DFT results

triclinic NaLi3B4O8 [P1] was studied in HSE06 hybrid DFT, where its calculated band gap equals 6.7 eV. Within rSCAN, orthorhombic Y3NbO7 [Cmcm] is found to have a calculated band gap of 3.3 eV.